Compound & Symmetry & Case & measured & Theory & Result \\
\hline
NiFe2TaO6 & No. 1 & - & - & r2SCAN & mass per unit volume 7.02 g/cc; cohesive energy Ec 5.91 eV/atom \\
Zr4H & No. 221 & - & - & r2SCAN & mass per unit volume 6.43 g/cc; formation energy ΔEcp relative to the most competing phases 94 meV per atom; cohesive energy Ec 5.12 eV/atom; D(EF) 1.16 per eV per atom \\
BaCaSi & No. 62 & - & - & r2SCAN & theoretical energy gap 0.46 eV \\
CoAlO3 & No. 161 & - & - & r²SCAN+U & ΔEf -2.29 eV/atom \\
TlScAlF7 & No. 6 & - & - & HSE06 & theoretical Eg^dir 5.64 eV \\
CsHgAsS4 & No. 82 & - & - & r²SCAN+rVV10 & net magnetic moment μ 0.00 μB/atom \\
Fe3O4 & No. 12 & - & Fe3O4 (cubic, Fd-3m): formation enthalpy = -1117 kJ/mol, or -1.654 eV/atom (293 K) & r²SCAN+U & ΔEf -1.64 eV/atom \\
BaSrRu2O6 & No. 139 & double counting: following, kelvin: 600 & - & PBEsol+DMFT at 600 K, paramagnetic & paramagnetic DMFT band gap 0.0 eV; DMFT mass renormalization 2.4; Sommerfeld coefficient γ per formula unit from DMFT 74.0 mJ/(mol K²); maximum persistent local magnetic moment along one axis in the paramagnetic state (DMFT) 1.1 μB; largest equal-time local moment along one axis in DMFT 1.82 μB \\
ordered Mg0.25Hg0.75Se & No. 115 & - & - & r²SCAN+rVV10 & mass per unit volume 6.93 g/cc; cohesive energy Ec 2.38 eV/atom \\
Ta2Mo2O11 & No. 166 & - & - & r2SCAN & mass per unit volume 5.13 g/cc; formation energy ΔEcp relative to the most competing phases -4 meV per atom; cohesive energy Ec 6.45 eV/atom \\
TiP2O6 & No. 163 & - & - & r²SCAN+rVV10 & net magnetic moment μ 0.00 μB/atom \\
CaMgAsH & No. 156 & - & - & PBE & net magnetic moment μ 0.00 μB/atom \\